## rhombohedral strontium tin sulfide SrSnS₃ [R3m]
rev-vdW-DF2 results
density ρ: 4.166 g/cm^3
average distance from each atom to its closest neighbor: 2.762 angstrom
a-axis lattice constant: 4.055 angstrom
unit-cell edge length c: 25.41 angstrom
average Sn-site bond length (6 nearest neighbors): 2.758 angstrom

## Pb5C4Ge [R3m], at 6 GPa
MACE-MPA-0 (machine-learned potential) results
average volume per atom: 19.6 A^3/atom